* orthorhombic Mo1 Pt1 Ru1 W1 (Ama2): HSEsol+SOC mean atomic volume 14.7 Å^3/atom
* tetragonal Cd5 S3 Se2 (I-4m2): Stillinger-Weber (force field) mean atomic volume 25.9 Å^3/atom
* tetragonal Ag1 Au1 Ti1 (I4mm): PET-OMat-S (machine-learned potential) mean atomic volume 17.2 Å^3/atom
* hexagonal F1 H1 La2 Se2 (P-6m2): DFT (r2SCAN) mean atomic volume 20.6 Å^3/atom